First-principles data

Au on the C site in beta-silicon carbide (q = +1, without phonon-carrier scattering) was studied in HSE06 (partly with r2SCAN force constants) + T-matrix and Boltzmann transport (remark: the same calculation in r2SCAN missed its lab check on dopants that give free carriers; the defect's scattering is probably a little low; rough, as it's largely extrapolated to long waves; rough, as its electronic state depends on the k-points; the force constants are rough), where its κ_L at 300 K with 1 × 10²¹ defects/cm³ equals 35.5 W m⁻¹ K⁻¹. Gd on the In site in bixbyite indium sesquioxide (In position of site symmetry C2, charge state 0, defect density 1E20/cm³) was studied in r2SCAN + T-matrix and Boltzmann transport (remark: this method missed its lab check), where its k_L (T = 300 K, boundary scattering length 20 nm) equals 3.66 W m⁻¹ K⁻¹, its k_L (T = 300 K, boundary scattering length 100 nm) equals 6.05 W m⁻¹ K⁻¹ and its k_L (T = 300 K, boundary scattering length 1000 nm) equals 10.2 W m⁻¹ K⁻¹. Sr on Ga's site in β-Ga2O3 (C2/m) (octahedral Ga site, charge -1, no free-carrier scattering, 1e20 defects/cm³, averaged over directions) was studied in HSE06 (partly with r2SCAN force constants) + T-matrix and Boltzmann transport (remark: the same calculation in r2SCAN missed its lab check on dopants that give free carriers; the defect's scattering is probably a little low), where its phonon thermal conductivity at 300 K with defect-induced force-constant changes but no mass difference equals 13.0 W m⁻¹ K⁻¹. Y on In's site in ZnInGaO4 (R3m) (ordered model, neutral, 1e20 defects/cm³) was studied in HSE06 (partly with r2SCAN force constants) + T-matrix and Boltzmann transport (remark: the same calculation in r2SCAN missed its lab check; the real, disordered material conducts heat much less well), where its c-axis lattice thermal conductivity κ_L at 300 K equals 17.5 W m⁻¹ K⁻¹. Within r2SCAN + T-matrix and Boltzmann transport, La on the B site in zincblende boron nitride (+2 charge state, 1 × 10²⁰ defects per cm³, excluding phonon scattering by free carriers) (remark: this method missed its lab check on dopants that give free carriers; the defect's scattering is probably a little low) is found to have a k_L (T = 300 K, boundary scattering length 20 nm) of 51.0 W m⁻¹ K⁻¹, a k_L (T = 300 K, boundary scattering length 100 nm) of 113 W m⁻¹ K⁻¹ and a k_L (T = 300 K, boundary scattering length 1000 nm) of 176 W m⁻¹ K⁻¹. Within r2SCAN + T-matrix and Boltzmann transport, Li on the Ga site in wurtzite gallium(III) nitride (P63mc, hexagonal) (uncharged, 2 unpaired electrons per defect, mean over crystal directions) (remark: this method missed its lab check; leaves out scattering by the defect's spin or reorientation; the change in the bonds probably reaches beyond the atoms calculated; sensitive to a small gap between the defect's levels) is found to have a phononic thermal conductivity at 300 K with 1 × 10¹⁷ defects per cubic centimeter of 240 W m⁻¹ K⁻¹, a κ_L at 300 K with 1 × 10¹⁸ defects/cm³ of 232 W m⁻¹ K⁻¹, a phonon contribution to the thermal conductivity at 300 K with 1 × 10¹⁹ defects per cm³ of 189 W m⁻¹ K⁻¹ and a 300 K lattice thermal conductivity at a defect density of 1E20 cm-3 of 90.2 W m⁻¹ K⁻¹. Within r2SCAN + T-matrix and Boltzmann transport, Cd on the Si site in β-silicon nitride (P63/m, hexagonal) (q = -2, defect density 1×10²⁰ cm⁻³, without phonon-carrier scattering, orientational average) (remark: this method missed its lab check on dopants that give free carriers; the defect's scattering is probably a little low; this method makes the pure crystal's conductivity far too high) is found to have a phonon thermal conductivity at 300 K with defect-induced force-constant changes but no mass difference of 73.9 W m⁻¹ K⁻¹.